Crystal & Space group & System & Functional & Remark & Result \\
\hline
amorphous InGaZnO_x (In/Ga/Zn molar ratio 2/1/1) & - & O atom (bonded to 2 In and 2 Zn; 3.29 Å from the defect) at an O vacancy with one H 2.6 Å away (charge -1; as H on metal; the missing O was bonded to 2 In and 2 Zn; the metals nearest to the vacant site are Zn at 1.6 Å, In at 1.9 Å, In at 2.1 Å, Zn at 2.5 Å and Zn at 3.5 Å) & r2SCAN & such values missed their lab check; a learned potential made the glass; metals trap two of the electrons, and in HSE06 such forms are almost never as stable as charge +1 & ¹⁷O NMR quadrupolar coupling parameter C_Q 1.39 MHz; electric-field-gradient (EFG) asymmetry η 0.76 \\
atomic boron on W(110) & - & 1.8 B atoms/nm², most stable site & RPBE on rescaled rev-vdW-DF2 geometries & the same calculation in rev-vdW-DF2 missed its lab check on pure metals & boron adsorption energy ΔE_ads referenced to BH3(g) − 3/2 H2(g) (negative values are exothermic) -0.98 eV \\
the aqueous conversion of [ScBr(H2O)5]²⁺ (octahedral, singlet) to [ScBr(H2O)6]²⁺ (pentagonal bipyramidal, singlet) & - & balanced by liquid water & r²SCAN-D4/SMD//B3LYP-D4 with no outer waters & not checked against measurements & standard Gibbs energy change (ΔG°, 25 °C) 6.2 kJ/mol \\
one Cl atom on free-standing graphene with a single C vacancy & - & - & HSE06-D3(BJ) on r²SCAN+rVV10 geometries & barely checked against measurements & energy of the deepest site relative to adsorption on the pristine sheet -2.28 eV \\
HfSiO4 & I41/amd & N on O's site next to N on O's site, charge +1, spin 1/2, about C1 symmetry, nucleus: O with 1 Si at 1.61 Å and 2 Hf at 2.13 to 2.30 Å, 2.83 Å from the atom with the most spin & HSE06 & a lower, rearranged state exists & ¹⁷O isotropic hyperfine coupling constant -3.24 MHz; A_dip(¹⁷O) (A∥ = A_iso + 2A_dip) -2.70 MHz; Voronoi spin population of the atom 0.014 electrons; p-orbital spin population in the atom's PAW sphere 0.012 electrons \\
indium gallium oxide (amorphous, 1 In per 5 Ga) & - & O atom (bonded to 2 In and 1 Ga; 3.92 Å from the defect) at an O vacancy (charge +2; the missing O was bonded to 2 In and 2 Ga; nearest metals Ga at 1.7 Å, Ga at 2.2 Å, In at 2.5 Å, In at 2.9 Å and Ga at 3.1 Å) & r2SCAN & not checked against measurements; a learned potential made the glass; includes a lasting rearrangement of the glass; without the cell's charged background, about 0.2 eV higher per unit of positive charge; with the core hole its sign may differ & O 1s binding energy shift without final-state effects, relative to the O average in the defect-free film 0.10 eV; O 1s binding energy shift in the initial-state approximation, relative to the same atom without the defect 0.18 eV \\
non-crystalline Hf2Si2O5N2 & - & reaction Si-N + HBr → Si-Br + H-N of one molecule with one Si-N bond, at one 1.75 Å bond picked for a low transition state and as typical, with the attacked Si bonded to 2 O and 2 N, and the leaving N to 3 Si at angles of 110° and 120° to the bond & r²SCAN on r²SCAN+rVV10 geometries & not checked against measurements; a learned potential made the glass; other bonds change too; the search is unsure in glasses with a metal & initial-state energy (molecule next to the bond) referenced to the free gas and the bare glass 1.81 eV \\
clean, adatom-reconstructed silicon(111)-2×2 surface & - & band of the Si-H stretch of SiH bonded to three Si (one mode per cell) at the reacting site after the step AsH3(g) → AsH2* + H* (at an adatom and the nearest rest atom (bare Si and bare Si)), 1.5 nm² cell & r²SCAN+rVV10 & the product may have lower forms & vibrational frequency in the harmonic approximation 2151 cm^-1; band position with Morse anharmonic correction 2071 cm^-1; harmonic frequency with H replaced by D 1547 cm^-1 \\
[Sc(C2H4NO2)(OH)(H2O)4]⁺ cation in water & - & pentagonal bipyramidal, singlet, ligand bound by 1 amine N and 1 carboxyl O; ligand, in any protonation state: glycinate & ωB97M-V/SMD//B3LYP-D4 with no outer waters & - & intrinsic atomic orbital (IAO) charge of the Sc atom 1.37 e; glycinate group charge from IAO analysis -0.51 e; average H2O ligand charge (IAO) 0.16 e; IAO partial charge of the OH ligand -0.50 e; intrinsic atomic orbital (IAO) charge of the most positive hydrogen 0.437 e \\
gaseous ScH(NMe2)2⁻ & - & doublet, anion of: bis(dimethylamido)hydridoscandium & ωB97X-D3(BJ) & - & stockholder (Hirshfeld) charge on Sc 0.05 e; partial charge (Hirshfeld) of the lone H on central Sc -0.29 e; Hirshfeld charge per dimethylamido ligand -0.38 e; Hirshfeld atomic spin population of scandium 0.90; Hirshfeld spin population on the terminal H atom bonded to the central Sc 0.01; ρ_spin(Hirshfeld) per NMe₂ ligand 0.05 \\
gaseous SnMe3F & - & name: fluorotrimethyltin & binary-encounter-Bethe (BEB) theory on G0W0 levels//ωB97X-D3(BJ) & not checked against measurements & electron kinetic energy at the ionisation cross-section peak (E_peak) 74 eV \\
interfacial In at coincident Cu(111)/w-AlN(0001) (Al-terminated) & - & one solute atom per 0.72 nm², matched at 13:9 surface cells, rotated by 13.9°, AlN strained by -2.2% and -2.2% & RPBE & not checked against measurements; an idealized interface, with no sites tried inside the AlN & ΔE_seg for the most stable segregation site, bulk Cu substitutional reference (negative = attractive) -0.23 eV \\
amorphous In-Zn oxide (In:Zn = 5:1) & - & In atom (bonded to 5 O; 3.51 Å from the defect) at interstitial H (charge -1; as H on metal; nearest metals In at 1.9 Å, In at 2.0 Å, Zn at 2.7 Å, In at 2.9 Å and In at 3.5 Å) & LAK on r²SCAN geometries & such values missed their lab check, which had only other elements; a learned potential made the glass; usually not the lowest form at this charge; includes a lasting rearrangement of the glass; the sign means little, as η is near 1 & ¹¹⁵In C_Q -96 MHz \\
indium gallium oxide (amorphous, 3 In per 1 Ga) & - & O atom (bonded to 4 In; 2.80 Å from the defect) at an O vacancy (charge +2; the missing O was bonded to 3 In and 1 Ga; nearest metals In at 2.0 Å, In at 2.0 Å, Ga at 2.2 Å, In at 2.6 Å and Ga at 3.7 Å) & LAK on r²SCAN geometries & such values missed their lab check; a learned potential made the glass & ¹⁷O NMR quadrupolar coupling parameter C_Q 6.04 MHz \\
pristine Au(111) & - & ordered monolayer of the thiol C6H5F9S (R-SH → RS* + ½ H2, R = 1H,1H,2H,2H-perfluorohexyl), 3.43 molecules per nm², 1 per cell & BEEF-vdW on rev-vdW-DF2 geometries & not checked against measurements; without the metal adatoms that real thiolates bind; without the herringbone reconstruction & ΔE_rxn per molecule (vs uncoated surface + gas, negative if favourable) -0.62 eV \\
a-InGaZnO4 (6.9 OH/nm²) & - & Cl atom (in BClHO; bonded to B; accepting an H bond from O) of the adsorbed product of the step O-BCl2* + H2O → O-BCl(OH)* + HCl (earlier: BCl3 binds at O-H and loses Cl as HCl), coverage 0.86 per nm² & r²SCAN ΔSCF on r²SCAN+rVV10 geometries & its lab check passed, but had no case like this; one small patch, and a learned potential made the glass; the surface is metastable, as it has a lower form; the product may have lower forms & Cl 2p3/2 binding energy (referenced to the vacuum level of the adsorbate-free surface, calibrated to one measured line) 204.30 eV \\
cubic carbon & Fd-3m & nearest-neighbor Vac_C–O_C pair, net spin 2 μB at charge 0 and 3 μB at charge -1 & HISS & the spin is unsure; other motions may carry the capture; the carrier changes its orbital on the way; such barriers missed their lab check, and real ones can be far lower & Marcus barrier for electron capture in charge state 0 0.29 eV; Marcus barrier for hole capture in charge state -1 0.54 eV \\
O-terminated TiN(111) (1 ML of O on the sites of the next N layer, with H on one third of the O atoms) & - & C atom (in C2H6In; bonded to 3 H and In; one of 2 alike) of the adsorbed product of the step O-H* + InMe3 → O-InMe2* + CH4, coverage 1.08 per nm² & r²SCAN on r²SCAN+rVV10 geometries & an idealized termination; the product may have lower forms & Bader effective charge of carbon in the ground state -0.39 e \\
As in place of one Ti atom 5.1 Å below the Si/Ti-terminated Ti5Si3(0001) surface & - & As relaxes off the site & BEEF-vdW on rescaled rev-vdW-DF2 geometries & the same calculation in rev-vdW-DF2 missed its lab check on pure metals & substitution energy E_sub with AsH3 gas minus 3/2 H2 as the As reservoir and solid Ti as the Ti reservoir 1.27 eV \\
hexagonal niobium(III) nitride & P-6m2 & Vac_N⁰ defect, rich limits set by the pure elements or spontaneous vacancies, ignoring other compounds & PBEsol on r²SCAN geometries & not checked against measurements & formation energy under N-rich conditions 4.63 eV \\
α-cristobalite SiO2(101) with 4.9 F per nm² & - & surface Si atom (bonded to F and 3 O, and to N of the adsorbate; 1.2 Å below the adsorbate-free surface's top heavy atom) beside intact adsorbed SiMe2(NMe2)2, coverage 0.61 per nm² & r²SCAN ΔSCF on r²SCAN+rVV10 geometries & its lab check passed, but had no case like this & Si 2p3/2 binding energy (referenced to the vacuum level of the adsorbate-free surface, calibrated to one measured line) 109.44 eV; ΔE_B(Si 2p3/2) relative to the substrate line -0.34 eV; initial-state term of ΔE_B(Si 2p3/2) relative to the substrate line 0.01 eV; Si 2p3/2 XPS shift due to final-state effects, measured from the substrate's own peak -0.35 eV \\
displacement of 2 H2O from aqueous [Ru(C2O4)(H2O)4] by C2O4²⁻ to form [Ru(C2O4)2(H2O)2]²⁻ & - & ligand, in any protonation state: oxalate & r²SCAN-D4/SMD//B3LYP-D4 with 12 explicit outer waters & the same calculation in ωB97M-V/SMD missed its lab check; the method's mean absolute error on like measurements is 2.9 log units & log10 of the complex formation constant at 25 °C 5.6 \\
aqueous-phase germanium–silicon bond oxidation of GeH3-SiH3 (a model cluster for SiGe) with H2O2 as the oxidant and F⁻ present & - & 3 further explicit waters, etchant at 1 mol/L, its parts already together, multistep oxidation & LC-ωPBE-D3(BJ)/SMD//B3LYP-D4 & this method missed its lab check; the change with temperature is unreliable; ωB97M-V's barriers for Ge and SiGe are far above those from measured etch rates & log10 of the per-bond transition state theory rate in s⁻¹ at 80 °C with 1 M preformed etchant complex -8.4 \\
F loss from adsorbed RhF4 to give RhF3* and F* on the Al/Rh termination of RhAl(110) after preadsorption of 7.9 C atoms nm⁻² & - & 1.01 nm² cell & rev-vdW-DF2 & this method missed its lab check on clean surfaces' barriers; the surface itself rearranges; a bond is so stretched that an adsorbate may be little more than its pieces; the layer rearranges into a lower form than its reference; an adsorbed state may be short-lived; the layer rearranges into a higher form than its reference, and a lower one may exist; the layer has a lower arrangement that the search missed; counts from the reactant's rearranged layer; may include a further rebuilding of the surface; the layer is metastable; no saddle was found on the path; further bonds break past the saddle & E_max(proposed path) − E(separately adsorbed products) 1.86 eV \\
amorphous InGaZnO_x (In/Ga/Zn molar ratio 2/3/1) & - & O atom (bonded to 2 In and 1 Ga; 2.70 Å from the defect) at an O vacancy with one H 5.5 Å away (charge +1; as H on metal; the missing O was bonded to 1 In and 2 Ga; the metals nearest to the vacant site are Ga at 1.8 Å, Ga at 2.1 Å, In at 2.3 Å, Ga at 2.8 Å and Ga at 3.3 Å) & HSE06 on r²SCAN geometries & such values missed their lab check; a learned potential made the glass & ¹⁷O NMR quadrupolar coupling parameter C_Q 4.48 MHz \\
monoclinic arsenic(III) selenide & C2/m & Bi_Se defect, on the 4i site with 3 As neighbours at a mean 2.58 Å & r²SCAN+rVV10 & - & Bader charge of the Bi atom in charge state +3 0.91 e; Bader charge of the Bi atom in charge state +1 0.76 e; Bader charge of the Bi atom in charge state -1 0.40 e \\
substitutional hydrogen on an oxygen site, H_O, in amorphous gallium tin zinc oxide (Ga:Sn:Zn = 1:2:4) & - & mean over sites & r2SCAN & a learned potential made the glass; not checked against measurements & reaction energy per H atom for vacancy filling by H2 gas (negative if favourable), vacancy charge 0 empty and +1 filled, E_F at the conduction band minimum -0.62 eV; reaction energy per H atom for vacancy filling by H2 gas (negative if favourable), vacancy charge +2 empty and +1 filled, E_F at the conduction band minimum -0.69 eV \\
HfB2 & P6/mmm & Al migration by the interstitial mechanism & PBEsol on r²SCAN geometries & not checked against measurements & barrier to long-range 3D migration 3.96 eV; ΔE (true interstitial − most stable form, on a host atom's site) 3.69 eV; diffusion barrier between interstitial sites, excluding paths that rest on a host atom's site 0.27 eV \\
Mo(110), with half a layer of O in threefold hollows (2×1) & - & surface Mo atom (bonded to 2 O and 10 Mo, and to O of the adsorbate; 1.0 Å below the adsorbate-free surface's top heavy atom) beside reacted Hf(OtBu)4 (split into C12H27HfO3 (on O) and C4H9O (on Mo)), coverage 0.55 per nm² & r²SCAN ΔSCF on r²SCAN+rVV10 geometries & its lab check passed, but had no case like this; other products may be lower & Mo 3d5/2 binding energy (referenced to the Fermi level, calibrated to one measured line) 228.47 eV; ΔE_B(Mo 3d5/2) relative to the substrate line 0.57 eV; initial-state term of ΔE_B(Mo 3d5/2) relative to the substrate line 0.66 eV; Mo 3d5/2 XPS shift due to final-state effects, measured from the substrate's own peak -0.09 eV \\
gaseous Zr(NMe2)2 & - & name: bis(dimethylamido)zirconium & G0W0@ωB97X-D3(BJ)//ωB97X-D3(BJ) & not checked against measurements; a ground state's spin is unsure; spin-contaminated & vertical ionization energy from occupied level 13 (counted from the HOMO, degenerate levels as one) 27.0 eV; vertical ionization energy from occupied level 14 (counted from the HOMO, degenerate levels as one) 35.7 eV \\
indium zinc oxide (amorphous, 1 In per 1 Zn) & - & In atom (bonded to 5 O; 3.91 Å from the defect) at an O vacancy with one H 2.0 Å away (charge -1; as H on metal; the missing O was bonded to 1 In and 3 Zn; the metals nearest to the vacant site are In at 1.6 Å, Zn at 1.9 Å, Zn at 2.1 Å, Zn at 2.6 Å and Zn at 3.3 Å) & HSE06 on r²SCAN geometries & such values missed their lab check, which had only other elements; a learned potential made the glass; it may ionize in a larger cell; metals trap two of the electrons, and in HSE06 such forms are almost never as stable as charge +1 & ¹¹⁵In C_Q -257 MHz \\
hafnium zirconate & Pc & nearest-neighbor W_Hf–Al_Zr pair, polar orthorhombic phase, Hf and Zr in alternate (001) planes, charge -1, spin 1, about C1 symmetry, nucleus: O with 1 W at 2.10 Å, 2 Zr at 2.15 to 2.27 Å and 1 Hf at 2.25 Å, 2.1 Å from the atom with the most spin & HSE06 & - & ¹⁷O isotropic hyperfine coupling constant 1.22 MHz; A_dip(¹⁷O) (A∥ = A_iso + 2A_dip) 1.94 MHz; Voronoi spin population of the atom 0.061 electrons; p-orbital spin population in the atom's PAW sphere 0.013 electrons \\